Computed values

- Al2 B1 P3 [C222_1, #20], C2221 ordering: HSE (remark: doubtful: it includes the strain energy of another functional's geometry) ΔE relative to the I-4m2 configuration -82.17 meV atom⁻¹
- Al1 Cu1 Pt1 [Imma, #74]: EAM (force field) (remark: doubtful: it relaxed to a cell whose proportions differ from the given one's by over 8%; without LO-TO splitting) ω_max(Γ) 319 cm-1
- Hf2 K1 La1 O6 [Fm-3m, #225]: GGA-PBEsol lowest optical-branch frequency at the BZ center (negative for an imaginary mode) -238.8 cm-1, ⟨ε_∞⟩ 4.915, directionally averaged long-wavelength refractive index 2.217, birefringence Δn (n_e − n_o) 0.000
- Co1 Pt1 [R-3m, #166], under an applied pressure of 4 GPa: GGA-PBEsol density 16.42 g/cm³, average nearest-neighbor distance 2.607 Å, shortest Pt nearest-neighbor distance 2.607 Å; vs observed: Co1 Pt1 (P4/mmm) at ambient pressure: density 15.7 g/cm³ (permanent-magnet alloy, 76.7 wt% Pt)